DFT (PBEsol) gives Ga2Al2AsP3 [Pm, No. 6] an energy of mixing ΔE_mix (reference states: GaAlAs2 and GaAlP2, both in space group Pmc21) of 4.232 meV per atom. r2SCAN+D3(BJ) predicts that GaAlAsP [Pmc21] (remark: doubtful: it includes the strain energy of another functional's geometry) has an energy of mixing ΔE_mix (reference states: GaAlAs2 and GaAlP2, both in space group Pmc21) of 3.035 meV per atom. DFT-LDA predicts that Ga2Al2As3P [Pm, No. 6] has an energy of mixing ΔE_mix (reference states: GaAlAs2 and GaAlP2, both in space group Pmc21) of 4.586 meV per atom.